Relaxed structures from a DFT study of the reaction SiH3CH3* → SiH2CH3* + H* on Ni-terminated δ-Ni2Si(100) (axes b < a < c) precovered with 2.9 CH2CHCH2 per nm²

They can include metastable forms and reference structures, such as a clean host or a free molecule. Learned potentials proposed many of the starting structures, and made any amorphous part.

A slab (C9H15Ni48Si24), relaxed in rev-vdW-DF2 with the first 32 atoms held:
96
Lattice="10.2355 0 0 -0.551 10.2207 0 0 0 25" pbc="T T F"
Ni 0.311 1.679 6
Ni 7.85 4.234 6
Ni 5.154 6.789 6
Ni 2.457 9.344 6
Ni 4.737 0.949 6.646
Ni 2.041 3.504 6.646
Ni 9.58 6.059 6.646
Ni 6.883 8.614 6.646
Si 9.008 0.055 6.872
Si 6.311 2.61 6.872
Si 3.615 5.165 6.872
Si 0.918 7.72 6.872
Si 2.542 1.332 7.232
Si -0.155 3.887 7.232
Si 7.384 6.443 7.232
Si 4.687 8.998 7.232
Ni 8.507 2.226 7.459
Ni 5.81 4.782 7.459
Ni 3.114 7.337 7.459
Ni 0.417 9.892 7.459
Ni 6.777 0.401 8.104
Ni 4.081 2.956 8.104
Ni 1.384 5.511 8.104
Ni 8.923 8.067 8.104
Ni 0.762 2.154 8.508
Ni 8.3 4.709 8.508
Ni 5.604 7.264 8.508
Ni 2.907 9.819 8.508
Ni 9.268 0.329 9.154
Ni 6.571 2.884 9.154
Ni 3.874 5.439 9.154
Ni 1.178 7.994 9.154
Si 4.998 1.209 9.341
Si 2.286 3.781 9.345
Si 9.837 6.324 9.347
Si 7.133 8.885 9.341
Si 6.06 5.047 9.716
Si 8.739 2.47 9.758
Si 3.342 7.578 9.767
Si 0.666 10.151 9.783
Ni 2.808 1.616 9.926
Ni 7.628 6.702 9.912
Ni 0.062 4.123 9.975
Ni 4.908 9.229 9.972
Ni 9.346 8.51 10.518
Ni 7.182 0.788 10.551
Ni 4.566 3.467 10.612
Ni 1.747 5.94 10.559
Ni 0.414 1.744 11.042
Ni 7.814 4.313 11.041
Ni 2.53 9.449 11.035
Ni 5.231 6.744 11.059
Ni 4.752 0.96 11.589
Ni 2.034 3.518 11.588
Ni 9.572 6.013 11.595
Ni 6.816 8.61 11.582
Ni 8.513 2.208 12.062
Si 6.292 2.594 12.055
Si 3.616 5.138 12.065
Ni 3.092 7.34 12.079
Si 7.375 6.448 12.234
Si 0.856 7.667 12.234
Ni 0.428 9.88 12.22
Si 8.437 10.214 12.152
Si 2.566 1.361 12.278
Si -0.176 3.878 12.386
Si 4.642 9.013 12.389
Ni 5.849 4.793 12.684
Ni 8.898 8.058 12.846
Ni 6.88 0.472 12.972
Ni 4.094 2.991 12.989
Ni 1.49 5.555 12.976
C 9.931 3.839 14.352
C 4.557 9.031 14.36
H 9.039 4.421 14.627
C 6.112 5.441 14.613
H 3.743 9.723 14.626
H 9.853 2.809 14.73
C 5.779 4.07 14.724
C 0.977 4.502 14.725
C 5.91 9.555 14.704
H 6.611 3.367 14.83
H 5.341 6.192 14.805
H 4.35 8.033 14.772
H 6.709 8.812 14.79
C 4.444 3.539 14.876
H 1.815 3.822 14.886
H 7.128 5.745 14.877
C 6.74 0.659 15.021
C 1.142 5.858 14.993
H 0.274 6.512 15.11
H 5.92 1.344 15.234
H 3.695 4.281 15.177
H 7.722 0.929 15.418
H 4.359 2.597 15.434
H 2.073 6.218 15.438
